We ran DFT (r2SCAN) on cubic perovskite MgSnO<sub>3</sub> and found that its shear modulus is 80 GPa and its Young's modulus is 209 GPa.
We ran DFT (r2SCAN) on Co<sub>2</sub>CuGe<sub>2</sub> (P3m1, #156) and found that its bulk modulus is 154 GPa.